Computed values

zinc substituting for indium together with added hydrogen near the amorphous HfO₂/amorphous In₂O₃ interface (3.1 Å into the amorphous In2O3 from interface 1) was studied in DFT-HSE06 (remark: one site in one model; includes a wider rearrangement of the stack; not checked against measurements), where its binding energy (positive if bound) relative to a free H atom (charge +2 before and after) equals 5.56 eV, its binding energy (positive if bound) relative to a free H atom (Fermi level at the VBM of amorphous In2O3) equals 5.56 eV and its binding energy (positive if bound) relative to a free H atom (Fermi level at mid-gap of amorphous In2O3) equals 5.11 eV.
Within DFT-HSE06, an O interstitial defect near the Al₂O₃–GaN(0001) interface (5.9 Å into the GaN from interface 1, the Ga face, (0001), of GaN against Al2O3, bonded to 4 Ga at charge +2, bonded to 3 Ga + 1 N at charge 0) (remark: one site in one model; includes a wider rearrangement of the stack; the defect moves or rebonds away from this site; this method missed its lab check) is found to have an effective correlation energy U (charge +1) of 0.06 eV.